DFT results

## Na<sub>6</sub>PdP<sub>2</sub> (R-3m)
r2SCAN meta-GGA results
effective hole mass parallel to the ab plane: 1.3 m0
m*<sub>h</sub>,∥c: 2.9 m0

## vanadium(III) oxyfluoride (VOF) (P2<sub>1</sub>)
r2SCAN+U results
m<sub>h</sub>* (14° from a*): 3.7 m0
m<sub>h</sub>* (14° from c): 6.7 m0
hole effective mass along b: 7.2 m0

## KTl<sub>4</sub>Cl<sub>5</sub> (Immm)
r2SCAN+rVV10 results
hole effective mass along b: 0.45 m0
hole effective mass along the a axis: 0.77 m0
m*<sub>h</sub>,∥c: 6.0 m0

## CsMg4P3 (P4/mmm)
r2SCAN+rVV10 results
effective hole mass parallel to the ab plane: 1.9 m0
m*<sub>h</sub>,∥c: 0.91 m0